First-principles data

When a substitutional Sn atom in hcp Co [P6₃/mmc] is calculated with DFT-PBEsol, the local moment on the solute is -0.1 μB and the change in the total moment from the defect is -3.8 μB.